First-principles data

[revM06] MgGaAlSe2TeS (P1, No. 1): alloy formation enthalpy from the C2 parent compounds MgGaAlSe2Te2 and MgGaAlSe2S2 = 10.46 meV per atom
[DFT (r2SCAN)] Ti6Ta2Mo (P-3, No. 147), V_Ta^0, 27 atoms per supercell, pure elements as reference: formation energy = 1.6 eV
[r2SCAN0] Ti2NbVO8 (Immm, No. 71) (remark: doubtful): calculated widest gap in the density of states around EF = 3.377 eV
[DFT (r2SCAN)] (11-20)-oriented C40 TaSi2 surface (P6422, No. 181), 7.9 Å slab: surface energy per unit area = 2.3 J m⁻²
[DFT (r2SCAN)] ordered Ga2SiTe0.5Se0.5 (I-4, No. 82): vt (polycrystal) = 2.825 km s⁻¹, elastic Debye temperature θD = 321.7 K
[DFT (PBEsol)] (10-10)-oriented TiCu2 surface (P6/mmm, No. 191), 10.9 Å slab: surface energy per unit area = 2.4 J m⁻²
[HISS] (100)-oriented MoPt4 surface (I4/m, No. 87), 9.3 Å slab: calculated bandgap = 0.0 eV
[DFT (r2SCAN)] TiNb2Ge (Cmcm, No. 63): ΔHf = -0.3 eV/atom
[hybrid DFT (HSE06)] (11-20)-oriented BaYZn2Ge2 surface (P-3m1, No. 164), 4.2 Å slab: WF = 3.2 eV
[DFT (PBEsol)] Zn2Sn2BiAsSb2 (P1, No. 1): volume = 30 A^3/atom
[hybrid DFT (HSE06)] (101)-oriented Ti4RhPd surface (P4/mmm, No. 123), 11.6 Å slab: WF = 3.2 eV
[vdW-DF-cx] Au5Cu, (010) film, about 8 Å thick ({11-20} on the underlying hexagonal axes), with Ag for the outermost Au (remark: doubtful): average DOS within approximately ±0.2 eV of the Fermi level = 0.369 states/eV per atom
[hybrid DFT (HSE06)] LiBa4Ta3O12 (Im-3m, No. 229), V_O^0 (6-fold site), 40 atoms per supercell, pure elements as reference (remark: doubtful: it includes the strain energy of another functional's geometry): formation energy = 6.5 eV
[DFT (LDA)] (100)-oriented RbMgSb surface (P4/nmm, No. 129), 17.0 Å slab: electron affinity = 2.8 eV
[MACE-MPA-0 (machine-learned potential)] (100)-oriented Ge2C surface (I-4m2, No. 119), 7.0 Å slab: surface energy per unit area = 1.0 J m⁻²
[DFT (r2SCAN)] Mn2GaGe (I4mm, No. 107): lattice constant a = 2.861 Å, c = 15.46 Å, ρ = 6.617 g/cm^3, ⟨dNN⟩ = 2.573 Å, minimum interatomic distance = 2.507 Å